Ti₂Ge in P4/nmm was studied in HSE06 hybrid DFT, where its D(E) averaged from about 0.4 eV below to about 0.4 eV above EF equals 0.653 states/eV per atom.